Calculated properties

| crystal | symmetry | case | functional | static dielectric constant κ |
|---|---|---|---|---|
| BaSnN2 | I-42d | - | r2SCAN | 18 |
| Fr2LuAgBr6 | Fm-3m, No. 225 | - | PBEsol | 10 |
| SrCaO4 | C2, No. 5 | - | PBEsol | 9 |
| CdSiN2 | I-42d, No. 122 | at 5 GPa | r2SCAN | 11 |
| CsRbLi2Hg2S4 | Cmm2 | - | PBEsol | 11 |
| MgBeSe2 | I-42d, No. 122 | - | LDA | 8 |
| MgGeN2 | I-42d | - | SG4 | 9 |
| CaCl4 | P-1, No. 2 | on the lattice of SrCl4 | r2SCAN | 10 |